DFT results

compound	system	functional	remark	result
α-quartz SiO2(0001) with 9.7 geminal silanols per nm², after replacing 6.3 OH per nm² by Cl	1.44 nm² cell	r2SCAN+rVV10	-	⟨q_Bader⟩ before modification, surface Si sites taking up 1 added Cl 3.35 e; mean QTAIM (Bader) atomic charge of surface Si in the modified surface, 1 added Cl attached 3.29 e; starting mean length of the surviving Si–O back bonds at surface Si to which 1 added Cl will be bonded 1.620 angstrom; mean bond distance from surface Si carrying 1 added Cl to its back-bonded O neighbors, intact bonds, after modification 1.614 angstrom
otherwise bare amorphous HfO₂ slab carrying 2.5 adsorbed HCl per nm²	simulation cell with a 1.20 nm² cross-section parallel to the surface	r2SCAN+rVV10	a rebuilt layer, which a real surface needn't reach; one patch of a glass that a learned potential made	⟨q_Bader⟩ before modification, surface Hf sites taking up 1 added Cl 2.66 e; mean QTAIM (Bader) atomic charge of surface Hf in the modified surface, 1 added Cl attached 2.69 e; starting mean length of the surviving Hf–O back bonds at surface Hf to which 1 added Cl will be bonded 2.084 angstrom; mean bond distance from surface Hf carrying 1 added Cl to its back-bonded O neighbors, intact bonds, after modification 2.131 angstrom
initially bare rutile TiO2(110), after replacing 1.7 O per nm² by 2 Cl each	1.15 nm² cell	r2SCAN+rVV10	a rebuilt layer, which a real surface needn't reach; sensitive to the slab's thickness	⟨q_Bader⟩ before modification, surface Ti sites taking up 1 added Cl 2.33 e; mean QTAIM (Bader) atomic charge of surface Ti in the modified surface, 1 added Cl attached 2.30 e; starting mean length of the surviving Ti–O back bonds at surface Ti to which 1 added Cl will be bonded 1.979 angstrom; mean bond distance from surface Ti carrying 1 added Cl to its back-bonded O neighbors, intact bonds, after modification 1.959 angstrom
RuAl(110) + 8.0 H/nm² (adsorbed on the bare surface)	simulation cell with a 1.00 nm² cross-section parallel to the surface	r2SCAN+rVV10	r2SCAN+rVV10's magnetism here may be an artefact	⟨q_Bader⟩ before modification, surface Al sites taking up 2 added H 1.72 e; mean QTAIM (Bader) atomic charge of surface Al in the modified surface, 2 added H attached 2.09 e; starting mean length of the surviving Al–Ru back bonds at surface Al to which 2 added H will be bonded 2.574 angstrom; mean bond distance from surface Al carrying 2 added H to its back-bonded Ru neighbors, intact bonds, after modification 2.573 angstrom
a rearranged form of amorphous Al2O3 with OH, after replacing 0.9 OH per nm² by Cl	1.11 nm² cell	r2SCAN+rVV10	one patch of a glass that a learned potential made	⟨q_Bader⟩ before modification, surface Al sites taking up 1 added Cl 2.57 e; mean QTAIM (Bader) atomic charge of surface Al in the modified surface, 1 added Cl attached 2.55 e; starting mean length of the surviving Al–O back bonds at surface Al to which 1 added Cl will be bonded 1.824 angstrom; mean bond distance from surface Al carrying 1 added Cl to its back-bonded O neighbors, intact bonds, after modification 1.808 angstrom
rearranged form of bare β-Ga2O3(010), after replacing 5.1 O per nm² by S	simulation cell with a 1.37 nm² cross-section parallel to the surface	r2SCAN+rVV10	-	⟨q_Bader⟩ before modification, surface Ga sites taking up 2 added S 1.92 e; mean QTAIM (Bader) atomic charge of surface Ga in the modified surface, 2 added S attached 1.62 e; starting mean length of the surviving Ga–O back bonds at surface Ga to which 2 added S will be bonded 1.963 angstrom; mean bond distance from surface Ga carrying 2 added S to its back-bonded O neighbors, intact bonds, after modification 1.961 angstrom
fluorinated (110) surface of rutile SnO₂ bearing 4.7 terminal and 4.7 bridging F atoms per nm², following uptake of 3.1 HF molecules per nm²	simulation cell with a 1.29 nm² cross-section parallel to the surface	r2SCAN+rVV10	a rebuilt layer, which a real surface needn't reach; sensitive to the slab's thickness	mean Bader charge before the modification, lifted surface Sn bonded to 4 F of the added atoms 2.68 e; mean Bader charge of lifted surface Sn bonded to 4 F from the added atoms, after modification 2.81 e; mean length of the intact back bonds to F before the modification (lifted surface Sn bonded to 4 F of the added atoms) 2.080 Å; mean length of the intact back bonds to F after the modification (lifted surface Sn bonded to 4 F of the added atoms) 2.168 Å
fluorinated bixbyite In₂O₃(111) with 3.4 bridging F per nm², after 2.3 O per nm² were each swapped for 2 F	simulation cell with a 1.78 nm² cross-section parallel to the surface	r2SCAN+rVV10	a rebuilt layer, which a real surface needn't reach	⟨q_Bader⟩ before modification, surface In sites taking up 1 added F 1.95 e; mean QTAIM (Bader) atomic charge of surface In in the modified surface, 1 added F attached 2.00 e; average length of intact back bonds to F and O before modification, for surface In that bonds to 1 added F 2.184 angstrom; ⟨d⟩ after modification (intact back bonds to F and O, surface In with 1 added F) 2.184 angstrom
slab of Si₀.₅Ge₀.₅(100)-(2×1) with each dimer atom's dangling bond saturated by one H and a further 19.6 O atoms adsorbed per nm²	simulation cell with a 1.23 nm² cross-section parallel to the surface	r2SCAN+rVV10	a rebuilt layer, which a real surface needn't reach; one random arrangement of the alloy	⟨q_Bader⟩ before modification, surface Ge sites taking up 2 added O -0.03 e; mean QTAIM (Bader) atomic charge of surface Ge in the modified surface, 2 added O attached 1.34 e; mean length of the intact back bonds to Ge, Si before the modification (surface Ge bonded to 2 O of the added atoms) 2.430 Å; mean length of the intact back bonds to Ge, Si after the modification (surface Ge bonded to 2 O of the added atoms) 2.476 Å
Ni(111) + 14.4 S/nm² (adsorbed on the bare surface)	simulation cell with a 0.62 nm² cross-section parallel to the surface	r2SCAN+rVV10	a rebuilt layer, which a real surface needn't reach	⟨q_Bader⟩ before modification, surface Ni sites taking up 1 added S 0.05 e; mean QTAIM (Bader) atomic charge of surface Ni in the modified surface, 1 added S attached 0.06 e; ⟨d(Ni–Ni)⟩ of the intact back bonds before modification for surface Ni bonded to 1 of the added S atoms 2.450 angstrom; d_bb(Ni–Ni), mean over intact back bonds, after modification, surface Ni bonded to 1 added S 2.469 angstrom
(10-10) face of beta-Si₃N₄, initially unpassivated, after 3.0 N per square nanometer are each substituted with 3 F	simulation cell with a 1.32 nm² cross-section parallel to the surface	r2SCAN+rVV10	a rebuilt layer, which a real surface needn't reach	⟨q_Bader⟩ before modification, surface Si sites taking up 1 added F 3.15 e; mean QTAIM (Bader) atomic charge of surface Si in the modified surface, 1 added F attached 3.25 e; starting mean length of the surviving Si–N back bonds at surface Si to which 1 added F will be bonded 1.736 angstrom; mean bond distance from surface Si carrying 1 added F to its back-bonded N neighbors, intact bonds, after modification 1.721 angstrom
NiSi(010) (Pnma, b < a and b < c) with 21.3 H atoms per nm² adsorbed on the clean surface	simulation cell with a 1.13 nm² cross-section parallel to the surface	r2SCAN+rVV10	a rebuilt layer, which a real surface needn't reach; the starting surface has a lower form	mean Bader charge before the modification, lifted surface Si bonded to 4 H of the added atoms 0.28 e; mean Bader charge of lifted surface Si bonded to 4 H from the added atoms, after modification 2.40 e; d_avg of uncleaved silicon–nickel back bonds before the surface is modified (surface Si subsequently raised and coordinated by 4 added H) 2.281 angstrom; final mean length of the Si–Ni back bonds that survive modification, for surface Si lifted and bonded to 4 added H 2.325 angstrom